First-principles data

## tetragonal Rh₈Np (space group I4/mmm)
r²SCAN results
atomic volume: 14.7 A^3/atom

## cubic In₂Ge₂O₇
HSE06 results
computed energy band gap: 3.09 eV
experiment: In2Ge2O7 (C2/m): band gap = 4.43 eV

## monoclinic BaS₂ (space group C2/c)
AMSET (on r2SCAN's bands) results
μ_e in the photodiode: 16.9 cm²/Vs
photodiode hole mobility μ_h: 2.5 cm²/Vs

## monoclinic NbTaO₄ (space group C2/m)
r²SCAN results
E_form: -2.82 eV per atom